Computed values

compound, case, theory, energy of mixing from ZrSnSe4 and HfSnSe4 as such sheets [meV/atom]
HfZrSn2Se8, sheet, r2SCAN meta-GGA, 0.109